ScTa2Ru (Immm) by DFT (PBEsol) => formation energy per atom -0.25 eV/atom
(1 0 0) RhPtGe2 surface (No. 31), film thickness 9.1 Å by r2SCAN meta-GGA => average distance from each atom to its closest neighbor 2.438 Å, z_max − z_min of the slab's atomic positions 7.271 Å, minimum nearest-neighbour distance 2.394 Å